Calculated properties

[HSE06 ΔSCF on r2SCAN geometries] monoclinic HfO2, H_{i}–Ba_{Hf} complex, charge -1, atom: Ba with 7 O at 2.35 to 2.62 Å and 1 H at 2.84 Å, part of the defect (remark: such values missed their lab check, which had only other elements): core-level Ba 3d binding-energy shift (relative to Ba on Hf's site at charge -2) = 0.34 eV